Compound, Symmetry, Case, Functional, Remark, Surface energy [J/m2]
NiPt5GaAl, P4/mmm, (110) surface, r2SCAN, -, 2.05
(110) B2CaRu2 surface, "Fddd, orthorhombic", -, r2SCAN, -, 1.77
(010) Ge3O8Zn2 surface, "Cc, monoclinic", -, r2SCAN, -, 1.26
(111) CoLi7O16 surface, "C2/m, monoclinic", -, r2SCAN, -, 0.59
(11-20) plumbous oxide surface, "R-3, rhombohedral", -, r2SCAN, -, 0.20
(11-26) Ag3InS6Sb2 surface, "R3, rhombohedral", -, r²SCAN+rVV10, perhaps lowered by a distortion, 0.40
(111) HfOSe surface, "P213, cubic", -, r2SCAN, -, 0.75
(0001) CaFe2O24P6Sb2 surface, "R-3, rhombohedral", -, r²SCAN+U, -, 0.84